Computed values

## EtOH adsorbed on α-cristobalite SiO2(101) with 4.9 F per nm², intact molecule, surface coverage 0.61 nm^-2
rev-vdW-DF2//r2SCAN+rVV10 results
remark: not checked against measurements
adsorption energy (negative if bound): -0.40 eV